Compound	Space group	Method	Bulk modulus [GPa]
Cu₃NiNb₂Ti₂	Pmm2, #25	SevenNet-0 (machine-learned potential)	174
NiCuTi₄	P4/mmm, #123	PBEsol	145
Ga₂CuAgTe₃Se	P1, #1	SevenNet-0 (machine-learned potential)	44
In₃MgCa₂Sr₂	R3m, #160	PET-OMat-S (machine-learned potential)	29
Pb₃Co₁₁Si₂	P4/mmm, #123	SevenNet-0 (machine-learned potential)	143
ordered FeSi₁.₇₅Ge₀.₂₅	Imm2, #44	PET-OMat-S (machine-learned potential)	128
CuYSrS₃	P2₁/m, #11	PBEsol	62
Zr₄Sb₂AsP	P-3m1, #164	PET-MAD-S 1.6 (machine-learned potential)	108
Ga₂Pt₂Ca	I4/mmm, #139	PET-OMat-S (machine-learned potential)	93
Ga₄AuCu₃Sc₄	Pm, #6	PET-MAD-S 1.6 (machine-learned potential)	94
CaMg3La2Pt4	C222	PBEsol	85
W₃MoNb₄B₄	Cm, #8	PET-MAD-S 1.6 (machine-learned potential)	233